When Ca₂SbI (R3̄m) is calculated with PBEsol, the harmonic mean of the directional hole effective masses is 0.451 m₀, the arithmetic mean of the Voigt and Reuss shear moduli is 16.28 GPa, the Young's modulus (Voigt–Reuss–Hill average) is 40.88 GPa, the C11 is 54.14 GPa and the C12 is 18.41 GPa. When KRbZnSe₂ (Ima2) is calculated with N12 (remark: doubtful), the harmonic mean of the directional hole effective masses is 1.592 m₀. When KRbLaYTeS3 (Pm) is calculated with HISS, the harmonic mean of the directional hole effective masses is 0.553 m₀, the arithmetic mean of the Voigt and Reuss shear moduli is 21.90 GPa, the Young's modulus (Voigt–Reuss–Hill average) is 54.83 GPa, the highest Γ-point phonon frequency of the simulation cell is 255.0 cm⁻¹, the energy of mixing ΔE_mix (reference states: KRbLaYTe₄ and KRbLaYS₄, both in space group P2/m) is 19.17 meV atom⁻¹ and the isotropic Poisson ratio (VRH) is 0.252. When Ge2SSeTe2 (C2) is calculated with r2SCAN, the harmonic mean of the directional hole effective masses is 0.335 m₀. When CsRbLi₂S₂ (P4mm) is calculated with PBEsol, the harmonic mean of the directional hole effective masses is 1.071 m₀, the arithmetic mean of the Voigt and Reuss shear moduli is 14.90 GPa, the Young's modulus (Voigt–Reuss–Hill average) is 36.91 GPa, the C11 is 50.42 GPa and the C12 is 11.18 GPa. When RbK₄AgSb₂ (R3̄m) is calculated with PBEsol, the harmonic mean of the directional hole effective masses is 0.788 m₀, the arithmetic mean of the Voigt and Reuss shear moduli is 6.21 GPa, the Young's modulus (Voigt–Reuss–Hill average) is 16.56 GPa, the C11 is 31.77 GPa and the C12 is 12.58 GPa. When K2NiF2Br2 (C2/m) is calculated with PBEsol+U (remark: doubtful), the harmonic mean of the directional hole effective masses is 1.377 m₀. When Na₄AuIBrCl (P2/m) is calculated with r2SCAN (remark: doubtful), the harmonic mean of the directional hole effective masses is 0.805 m₀. We ran SCAN on TaPtAl (F4̄3m) and found that its harmonic mean of the directional hole effective masses is 0.233 m₀. When BeZn₃SeTe₃ (R3m) is calculated with PBEsol, the harmonic mean of the directional hole effective masses is 0.227 m₀, the arithmetic mean of the Voigt and Reuss shear moduli is 25.57 GPa, the Young's modulus (Voigt–Reuss–Hill average) is 66.37 GPa, the C11 is 89.27 GPa and the C12 is 38.43 GPa. When cesium zirconium bromide (P3̄m1) is calculated with r²SCAN+rVV10 (remark: doubtful), the harmonic mean of the directional hole effective masses is 1.335 m₀. We ran PBEsol on RbKAuP (P2₁/m) and found that its harmonic mean of the directional hole effective masses is 1.349 m₀, its arithmetic mean of the Voigt and Reuss shear moduli is 10.17 GPa, its Young's modulus (Voigt–Reuss–Hill average) is 26.63 GPa, its isotropic Poisson ratio (VRH) is 0.309 and its vL (polycrystal) is 2.689 km s⁻¹. We ran r2SCAN on K₂Li₂PbO₄ (C2/m) (remark: doubtful) and found that its harmonic mean of the directional hole effective masses is 2.915 m₀. When CdZn₅S₄Se₂ (P3m1) is calculated with LDA, the harmonic mean of the directional hole effective masses is 0.318 m₀. We ran HLE16 on Ca₂In₂O₅ (I4̄2m) and found that its harmonic mean of the directional hole effective masses is 2.362 m₀. We ran HSE06 on BaSrLuBiO₆ (F4̄3m) (remark: doubtful) and found that its harmonic mean of the directional hole effective masses is 1.338 m₀. We ran r2SCAN on CdPb₂Se₃ (P3̄m1) and found that its harmonic mean of the directional hole effective masses is 0.388 m₀. We ran r2SCAN on FrAuS (Cmcm) and found that its harmonic mean of the directional hole effective masses is 0.361 m₀. When Ga₂AlPSb₂ (I4̄m2) is calculated with r2SCAN, the harmonic mean of the directional hole effective masses is 0.151 m₀. When K₂TeBr₄ (I4/mmm) is calculated with r2SCAN (remark: doubtful), the harmonic mean of the directional hole effective masses is 4.482 m₀. When In₂SrF₄ (I4/mmm) is calculated with vdW-DF2, the harmonic mean of the directional hole effective masses is 1.534 m₀, the arithmetic mean of the Voigt and Reuss shear moduli is 12.87 GPa, the Young's modulus (Voigt–Reuss–Hill average) is 31.31 GPa, the C11 is 49.22 GPa and the C12 is 24.97 GPa. When Li₄CuAsBrCl (Imm2) is calculated with LDA, the harmonic mean of the directional hole effective masses is 0.842 m₀. When Zn₂SnTe₄ (P4̄2m) is calculated with HSE06, the harmonic mean of the directional hole effective masses is 0.238 m₀. We ran rVV10 on Na₂ThBr₅Cl (Cm) and found that its harmonic mean of the directional hole effective masses is 1.233 m₀, its arithmetic mean of the Voigt and Reuss shear moduli is 6.33 GPa, its Young's modulus (Voigt–Reuss–Hill average) is 16.40 GPa, its highest Γ-point phonon frequency of the simulation cell is 244.4 cm⁻¹, its energy of mixing ΔE_mix (reference states: Na₂ThBr₆ and Na₂ThCl₆, both in space group P3̄1m) is 1.364 meV atom⁻¹ and its isotropic Poisson ratio (VRH) is 0.296. When monocalcium aluminate (P6₃22) is calculated with r2SCAN (remark: doubtful), the harmonic mean of the directional hole effective masses is 2.081 m₀. When SrCaAuSb (F-43m) is calculated with r²SCAN+rVV10, the harmonic mean of the directional hole effective masses is 0.114 m₀. We ran PBEsol on Cd4Zn2SeS3Te2 (C2) and found that its harmonic mean of the directional hole effective masses is 0.175 m₀, its arithmetic mean of the Voigt and Reuss shear moduli is 18.92 GPa, its Young's modulus (Voigt–Reuss–Hill average) is 50.98 GPa, its highest Γ-point phonon frequency of the simulation cell is 278.5 cm⁻¹, its energy of mixing ΔE_mix (reference states: Cd₂ZnS₂Te and Cd₂ZnSe₂Te, both in space group Imm2) is 1.663 meV atom⁻¹ and its isotropic Poisson ratio (VRH) is 0.347. When AgMgSbO₄ (I4̄) is calculated with PBEsol (remark: doubtful), the harmonic mean of the directional hole effective masses is 4.402 m₀. When MgCd₃S₂Te₂ (Cm) is calculated with r2SCAN (remark: doubtful), the harmonic mean of the directional hole effective masses is 0.337 m₀. When BeMg₃SeTe₂S (Cm) is calculated with LDA (remark: doubtful), the harmonic mean of the directional hole effective masses is 0.582 m₀. We ran BLYP+U+D3(BJ) on CuAg₂C₃N₃Se₂S (Cm) and found that its harmonic mean of the directional hole effective masses is 0.604 m₀. We ran PBEsol+D3 on mercury(II) hexafluorosilicate (R3̄) and found that its harmonic mean of the directional hole effective masses is 2.411 m₀, its arithmetic mean of the Voigt and Reuss shear moduli is 22.31 GPa, its Young's modulus (Voigt–Reuss–Hill average) is 59.61 GPa, its C11 is 96.79 GPa and its C12 is 39.87 GPa.